Crystal, Case, Theory, Remark, TS Al···H distance (bond cleavage) [angstrom], "ν_imag of the transition state (magnitude, slab frozen) [1/cm]", net Bader charge of the adsorbate at the transition state [e], E_ZPE(TS) − E_ZPE(IS) [eV]
reaction AlH(Me-amd)* → Al(Me-amd)* + H* on Al/Ru-terminated RuAl(110), "Me-amd: N,N'-dimethylacetamidinate", rev-vdW-DF2, -, 2.54, 424, 0.92, -0.05
AlH(CH3)2(ads) → Al(CH3)2(ads) + H(ads) over Cp-precovered (2.4 per nm²) Al/Ni-terminated NiAl(110), 1.64 nm² cell, rev-vdW-DF2, "the layer rearranges into a higher form than its reference, and a lower one may exist; the search may have missed a lower arrangement of the layer", 2.78, 248, 0.03, -0.05
reaction AlH3(N(CH3)3)* → AlH2(N(CH3)3)* + H* on Al/Sc-terminated Al3Sc(111) precovered with 5.2 I per nm², 1.16 nm² cell, rev-vdW-DF2, -, 2.05, 222, -0.30, -0.02